First-principles data

monoclinic Sr6Y3Cu8FeO22 (P2/m) by r2SCAN+U (remark: the magnetic order is undecided) → magnetic moment per atom 0.12 μB per atom
monoclinic Be2Si2As3P (C2) by HSE06 → lattice contribution to the a-axis thermal conductivity at 300 K (HSE06 + BTE) 101.64 W m⁻¹ K⁻¹, κ_lat along the b axis at 300 K from the phonon Boltzmann equation in HSE06 99.58 W m⁻¹ K⁻¹, c-axis lattice thermal conductivity at 300 K from the Boltzmann transport equation with HSE06 97.75 W m⁻¹ K⁻¹, κ-weighted median phonon MFP (HSE06, BTE, 300 K) 681.9 nm, directionally averaged lattice thermal conductivity κL of the isotopically pure crystal at 300 K from the HSE06 phonon BTE 100.61 W m⁻¹ K⁻¹, τ_4ph⁻¹/τ_tot⁻¹ for heat-carrying phonons at T = 300 K (HSE06, Boltzmann equation) 7.7 %
rhombohedral Na3Pt7B2 (R-3m) by r2SCAN → bulk modulus B0 136 GPa
CsCl-type iron rhodium, double counting: fixed, kelvin: 600 by r2SCAN+DMFT at 600 K with a fixed double counting, paramagnetic, with an assumed rate for phonons → paramagnetic DMFT Seebeck coefficient at 600 K -3 uV/K